First-principles data

According to a collision-limit estimate on PBE0-D3(BJ) with Lindemann falloff, the gas-phase reaction SiI3N(C(CH3)(NCH3))(CH3) → SiI2N(C(CH3)(NCH3))(CH3) + I (remark: not checked against measurements) has a common logarithm of an upper bound to k in s⁻¹ at 300 °C, N2 bath gas at 100 Pa of -6.4.